DFT results

| compound | symmetry | method | bulk modulus [GPa] |
|---|---|---|---|
| CaZrSb2 | R-3m | r2SCAN | 59 |
| HfMo2O8 | P-31c, No. 163 | r2SCAN+rVV10 | 35 |
| GeO32Ti12W2 | C2, No. 5 | r2SCAN+rVV10 | 197 |
| KN2Ta | I-42d, No. 122 | r2SCAN | 59 |
| Cu31O16 | R-3m, No. 166 | r2SCAN | 100 |
| BaCu11Al2 | Ibam | r2SCAN | 106 |
| AlB24Co35Y12 | Cmmm, No. 65 | r2SCAN | 204 |
| Ba4P2S | Cc, No. 9 | r2SCAN+rVV10 | 37 |